Simulation summary

a-SiO$_{2}$ (4.1 OH/nm²), ZrCl4 adsorbed on a full inhibitor layer of (dimethylamino)trimethylsilane (bound by SiMe3(NMe2) + H* → SiC3H9* + C2H7N; 2.8 per nm²), less one molecule per cell,, 1.45 nm² surface unit cell | transition-state theory on rev-vdW-DF2//r²SCAN+rVV10 (remark: not checked against measurements; one patch of a glass that a learned potential made; the slab has a lower form; with estimated vibrations) | Arrhenius activation energy E$_{a}$,des for desorption of the intact molecule, T = 250 °C 0.72 eV | base-10 logarithm of the rate constant for desorption of the intact molecule in s⁻¹ at 150 °C 8.7 | base-10 logarithm of the rate constant for desorption of the intact molecule in s⁻¹ at 250 °C 10.4 | base-10 logarithm of the rate constant for desorption of the intact molecule in s⁻¹ at 350 °C 11.5